GaInSc4N6 [No. 6] by DFT-LDA (remark: doubtful: it includes the strain energy of another functional's geometry) => formation energy -1.55 eV/atom